First-principles data

orthorhombic CuNi5Sc6 (space group Cmmm) by r2SCAN => spectral position of the reflectivity minimum 540 nm, reflectivity at the dip wavelength 33 %
tetragonal ZnCoAs (space group P4/nmm) by r2SCAN => spectral position of the reflectivity minimum 450 nm, reflectivity at the dip wavelength 36 %